DFT results

PBEsol ΔSCF on r2SCAN+rVV10 geometries gives a C atom (in C3H9Si; bonded to 3 H and Si; one of 3 alike) of reacted SiMe3Cl (split into C3H9Si (on Si) and Cl (on Si)) on clean Si(111)-(2×2) adatom–rest-atom surface (surface coverage 0.65 nm⁻²) (remark: not checked against measurements; the real surface's full reconstruction is left out; other products may be lower) a C 1s CLS (ref.: C bonded to 3 H and 1 Si in gas-phase TMSCl) of -1.54 eV.

ωB97M-V/SMD//B3LYP-D4 predicts that the first transition state in the aqueous cleavage of the Si-C bond of Si(OH)F2-CH2SiH3 (a cluster model of SiC or SiCO) by water (helped by ethylenediamine) (3 further explicit waters, etchant at 1 mol/L, associative path; at this point: Si-O forms and H transfer) has a Wiberg index of the scissile Si–C bond to the leaving group of 0.80, an IAO-derived charge of the silicon center of 1.92 e, an IAO charge on the leaving C of -1.14 e and a WBI of the forming Si–O bond of 0.13.

PBEsol + Landauer transport predicts that Mo solute at the fcc Ir Σ3 (112)[1-10] STGB (substituted for Ir, areal solute concentration 1.38 atoms/nm²) (remark: the same calculation in r2SCAN missed its lab check on pure metals' clean boundaries; the solute hardly binds there; the solute's site lies off the boundary plane; may not be converged) has a segregation-induced change in GB specific resistance of 0.051 fΩ m², a specific resistance (resistance × area) of 0.614 fΩ m², an electron reflection coefficient R (mean) of 55.3 % and a Landauer conductance per unit cross-sectional area of 0.9001 ×10¹⁵ S/m².

HSE06+D3(BJ)//r2SCAN+rVV10 gives the Nb_4 cluster on α-cristobalite SiO₂(101) (2.4 OSiMe3/nm², 2.4 OH/nm²) (lowest-energy isomer identified, without surface reaction) (remark: the same calculation in r2SCAN+rVV10 missed its lab check; may include a change of the surface itself; an atom lies within the surface; rests on an intact structure that is metastable against reacting with the surface) a binding energy per atom relative to free atoms (positive = bound) of 3.48 eV and a fragmentation energy, N → 2 + 2 atoms, both fragments adsorbed of 4.11 eV.

HSE06 ΔSCF on r2SCAN geometries gives Hᵢ–Hf_Al in rhombohedral perovskite lanthanum aluminum oxide (charge 0, atom: O with 1 Al at 1.85 Å, 1 Hf at 2.02 Å and 4 La at 2.55 to 3.00 Å, 2.0 Å from the defect) (remark: such values missed their lab check) an EB(O 1s) − EB(O 1s, perfect crystal) of 0.30 eV.

r2SCAN meta-GGA predicts that an O atom (bonded to 2 In and 1 Ga; 3.05 Å from the defect) at an O vacancy holding two H (charge +2; as one H on metal and a hydroxyl; the missing O was bonded to 4 In; nearest metals In at 2.1 Å, In at 2.2 Å, In at 2.5 Å, In at 2.6 Å and Ga at 3.6 Å) in amorphous In-Ga oxide (In:Ga = 2:1) (remark: such values missed their lab check; a learned potential made the glass) has a ¹⁷O quadrupolar coupling constant C_Q of -4.28 MHz and an EFG tensor asymmetry of 0.86.

r2SCAN meta-GGA gives a Ga atom (bonded to 4 O at 1.82 to 1.87 Å) (the higher in coupling of 2 such) in amorphous In-Ga mixed oxide with a molar In-to-Ga ratio of 1:5 (quenched sample no. 3, free of defects) (remark: such values missed their lab check; a learned potential made the glass) a C_Q(⁷¹Ga) of 12.4 MHz and an EFG tensor asymmetry of 0.68.

PBEsol ΔSCF on r2SCAN+rVV10 geometries predicts that a surface Ti atom (bonded to H and 8 Si; 0.1 Å below the adsorbate-free surface's top heavy atom) beside intact adsorbed W(NtBu)2(NMe2)2 on bare (001) surface of C54-TiSi₂ (surface coverage 0.64 nm⁻²) (remark: its lab check passed, but had no case like this; the thin slab distorts; the surface is metastable, as it has a lower form; partly dissociated, with a bond stretched by over 18%; a bond of the surface opens) has a titanium 2p3/2 core-electron binding energy shift (ΔCEBE) from the same level in the substrate of 0.22 eV.

ωB97M-V/SMD//B3LYP-D4 predicts that the first transition state in the aqueous cleavage of the Ge-Si bond of Ge(SiH3)3-SiH3 (a cluster model of SiGe) by F⁻ with NH4⁺ (3 further explicit waters, etchant at 1 mol/L, its parts already together, direct path with no adduct; at this point: Ge-F forms, Ge-O forms and Ge-Si breaks) has a Wiberg index of the scissile Ge–Si bond to the leaving group of 0.07, an IAO-derived charge of the germanium center of 0.30 e and an IAO charge on the leaving Si of -0.26 e.

HSE06 at r2SCAN's lattice gives Si_Ga–In_Ga in hexagonal gallium(III) nitride (charge +1, C1 symmetry, local vibrational mode: the highest of 7, mainly a stretch of N-Si) a harmonic wavenumber ν̃ of 813 cm^-1.

r2SCAN meta-GGA gives the point defect Cᵢ in beta-silicon carbide (3C polytype, charge +2, D2d symmetry, local vibrational mode: the highest of 2, mainly a stretch of C-C) a harmonic isotopic shift Δν relative to ¹²C on ¹³C labeling of the defect's C atom of -34.0 cm^-1 and a Δω_harm (¹²C→¹³C, one C at 1.26 Å from defect C) of -34.0 cm^-1.

r2SCAN meta-GGA gives an S-substituted N dangling bond with two Si back-bonds near the Si₃N₄/polar GaN interfaces (amorphous Si₃N₄ on GaN(0001) (Ga face), interface no. 1, 5.4 Å from the interface into the Si₃N₄) (remark: one site in one model; shallow levels aren't counted) a preferred charge state in the p-type limit (Fermi level at the GaN VBM) of 1 e and a favored charge state under n-type-limit conditions, EF = EC of GaN of 0.00 e.